| Crystal | Space group | System | Functional | Remark | Mean electron effective mass [m_e] |
|---|---|---|---|---|---|
| SrSn2O3 | P21/m | - | PBEsol | - | 0.61 |
| Li2AsTaO6 | R3 | - | PBE | doubtful | 0.91 |
| BiPb2TaO6 | Amm2 | - | r2SCAN+rVV10 | doubtful: it relaxed to a cell whose proportions differ from the given one's by over 8% | 0.53 |
| tetragonal chalcocite (dicopper sulfide) | - | -0.5% axial strain in the [110] direction | r2SCAN | - | 0.28 |
| Ge3TiO8 | Immm | - | PBEsol | doubtful | 1.18 |
| magnesium titanium trioxide (MgTiO3) | C2/m | - | LDA | - | 1.51 |
| ordered W0.25Mo0.75S2 | - | free-standing 2D crystal, uniaxial strain of +4.5% parallel to the shortest primitive vector, no Poisson relaxation | GLLB-SC | - | 0.36 |
| magnesium orthogermanate (Mg2GeO4) | P-3m1 | +1.6% axial strain in the [11-20] direction | r2SCAN | - | 0.39 |
| LiMn2N2F2 | Cm | - | PBE+U | not the ground state; doubtful | 0.95 |
| PbTiO2Se | P4mm | - | mBJ | doubtful | 1.03 |
| ScAsSe2Te | R3m | - | r2SCAN+rVV10 | - | 1.01 |
| InAl2As3 | P3m1 | - | PBE | - | 0.06 |
| KLaHf2O6 | Pmm2 | - | r2SCAN | doubtful | 0.73 |
| HgMg2SeTe2 | P3m1 | - | PBEsol | - | 0.06 |
| ordered Sn0.1Si0.9 | I-4m2 | - | LDA | doubtful: the gap is so narrow that the bands may be inverted | 0.29 |
| ordered Ge0.25Si0.75O2 | C2/m | under biaxial strain of +1% in the (001) plane, other dimensions fixed | PBEsol | - | 0.42 |